Simulation summary

Rb8Au2O3 (space group C2/m) was studied in r²SCAN+rVV10 shifted to the HSE06 gap, where its long-wavelength limit of the optical refractive index n∞ equals 1.92, its electronic contribution to the dielectric constant equals 3.67, its real refractive index (589 nm) equals 2.31, its Δn (long-wavelength limit) equals 0.067, its birefringence at 589 nm equals 0.131 and its direct absorption edge (α = 1 μm⁻¹) equals 2.12 eV. Within r²SCAN shifted to the HSE06 gap, IrBiSb (space group P21/c) is found to have a long-wavelength limit of the optical refractive index n∞ of 5.23, an electronic contribution to the dielectric constant of 27.3, a real refractive index (589 nm) of 4.48, a Δn (long-wavelength limit) of 0.773, a birefringence at 589 nm of 0.431 and a direct absorption edge (α = 1 μm⁻¹) of 0.68 eV. Within r²SCAN+rVV10 shifted to the HSE06 gap, RbMnAuTe2 (space group Cmme) is found to have a long-wavelength limit of the optical refractive index n∞ of 2.53, an electronic contribution to the dielectric constant of 6.42, a real refractive index (589 nm) of 2.80, a Δn (long-wavelength limit) of 0.079, a birefringence at 589 nm of 0.130 and a direct absorption edge (α = 1 μm⁻¹) of 2.59 eV. YO2 (space group P-1) was studied in r²SCAN shifted to the HSE06 gap, where its long-wavelength limit of the optical refractive index n∞ equals 1.93, its electronic contribution to the dielectric constant equals 3.72, its real refractive index (589 nm) equals 2.02, its Δn (long-wavelength limit) equals 0.142, its birefringence at 589 nm equals 0.202 and its direct absorption edge (α = 1 μm⁻¹) equals 2.65 eV. Within r²SCAN+rVV10 shifted to the HSE06 gap, K3MnSc3Se8 (space group R-3m) is found to have a long-wavelength limit of the optical refractive index n∞ of 2.78, an electronic contribution to the dielectric constant of 7.71, a real refractive index (589 nm) of 2.73, a Δn (long-wavelength limit) of 0.515, a birefringence at 589 nm of 0.273 and a direct absorption edge (α = 1 μm⁻¹) of 0.76 eV. MgCd(NO2)4·2H2O (space group C2/c) was studied in r²SCAN shifted to the HSE06 gap, where its long-wavelength limit of the optical refractive index n∞ equals 1.58, its electronic contribution to the dielectric constant equals 2.51, its real refractive index (589 nm) equals 1.61, its Δn (long-wavelength limit) equals 0.120, its birefringence at 589 nm equals 0.129 and its Abbe number equals 38. ZrSnSe4 (space group Imm2) was studied in r²SCAN+rVV10 shifted to the HSE06 gap, where its long-wavelength limit of the optical refractive index n∞ equals 3.18, its electronic contribution to the dielectric constant equals 10.1, its real refractive index (589 nm) equals 3.59, its Δn (long-wavelength limit) equals 0.432, its birefringence at 589 nm equals 1.062 and its direct absorption edge (α = 1 μm⁻¹) equals 1.44 eV. TlMnBr2F (space group P4/mmm) was studied in r²SCAN+U+rVV10 shifted to the HSE06 gap, where its long-wavelength limit of the optical refractive index n∞ equals 2.11, its electronic contribution to the dielectric constant equals 4.46, its real refractive index (589 nm) equals 2.20, its Δn (long-wavelength limit) equals 0.089, its birefringence at 589 nm equals 0.095 and its Abbe number equals 18. Within r²SCAN+rVV10 shifted to the HSE06 gap, KLi2SbI6 (space group R-3) is found to have a long-wavelength limit of the optical refractive index n∞ of 2.20, an electronic contribution to the dielectric constant of 4.83, a real refractive index (589 nm) of 2.38, a Δn (long-wavelength limit) of 0.081, a birefringence at 589 nm of 0.119 and an Abbe number of 7.5. Within r²SCAN shifted to the HSE06 gap, Rb2CuHgF6 (space group I4/mmm) is found to have a long-wavelength limit of the optical refractive index n∞ of 1.61, an electronic contribution to the dielectric constant of 2.60, a real refractive index (589 nm) of 1.64, a Δn (long-wavelength limit) of 0.065, a birefringence at 589 nm of 0.085 and an Abbe number of 22. Within r²SCAN shifted to the HSE06 gap, RbAgAc2F8 (space group Pmmm) is found to have a long-wavelength limit of the optical refractive index n∞ of 1.52, an electronic contribution to the dielectric constant of 2.32, a real refractive index (589 nm) of 1.53, a Δn (long-wavelength limit) of 0.007, a birefringence at 589 nm of 0.008 and an Abbe number of 88. Within r²SCAN+rVV10 shifted to the HSE06 gap, ZnAl4S7 (space group Pmn21) is found to have a long-wavelength limit of the optical refractive index n∞ of 2.06, an electronic contribution to the dielectric constant of 4.23, a real refractive index (589 nm) of 2.12, a Δn (long-wavelength limit) of 0.066, a birefringence at 589 nm of 0.075 and an Abbe number of 24.